Calculated properties

r²SCAN on HSE06 geometries run on α-quartz GeO2 [P3121], Mg on Ge's site, charge +1, spin 3/2, about C2 symmetry, nucleus: Ge with 4 O at 1.72 to 1.82 Å, 1.82 Å from the atom with the most spin, mean of 2 alike (remark: a lower, rearranged state exists; the ground state is unsure; the isotropic part lacks core polarization) finished: isotropic ⁷³Ge hyperfine constant = 5.05 MHz, anisotropic ⁷³Ge hyperfine coupling constant b (A∥ = a + 2b) = 0.15 MHz
PBEsol on HSE06 geometries run on diamond-cubic Ge [Fd-3m], Cr on Ge's site, at the measured lattice, charge 0, spin 1, about Td symmetry, nucleus: Ge with 4 Ge at 2.44 to 2.45 Å, 4.01 Å from the atom with the most spin, mean of 12 alike (remark: may be spin-contaminated; the isotropic part lacks core polarization) finished: isotropic ⁷³Ge hyperfine constant = -3.63 MHz, anisotropic ⁷³Ge hyperfine coupling constant b (A∥ = a + 2b) = 0.20 MHz
PBEsol on HSE06 geometries run on zinc-blende Si0.5Ge0.5, vanadium interstitial, an ordered alloy, charge +2, spin 3/2, about Td symmetry, nucleus: Ge with 4 Si at 2.40 to 2.46 Å and 1 V at 2.82 Å, 2.82 Å from the atom with the most spin, mean of 6 alike (remark: the isotropic part lacks core polarization) finished: isotropic ⁷³Ge hyperfine constant = -0.01 MHz, anisotropic ⁷³Ge hyperfine coupling constant b (A∥ = a + 2b) = -1.39 MHz